Q: What does r2SCAN with half a core hole give for an O atom (neighbours Ga at 1.88 Å (which has 4 O), Zn at 2.04 Å (4 O), Zn at 2.04 Å (5 O), In at 2.14 Å (5 O)) in amorphous form of InGaZnO₄ (defect-free, quenched sample 6, 1 eV broadening, energy scale calibrated to ZnO's measured peak) (remark: such values missed their lab check; a learned potential made the glass)?
A: The photon energy of the 5th of 5 absorption maxima at the oxygen K edge is 544.5 eV.